Calculated properties

ULa6O12 [R-3, no. 148], neutral H interstitial defect (H_i), 38-atom cell
functional: GAM
net spin magnetization integrated over the cell: 1 μB
highest spin moment of any atom: 0.669 μB

cubic SnO2 [Pa-3, no. 205], Mo substitutional on Sn (MoSn), 25% Mo
functional: BEEF-vdW
net spin magnetization integrated over the cell: 1.984 μB
highest spin moment of any atom: 1.618 μB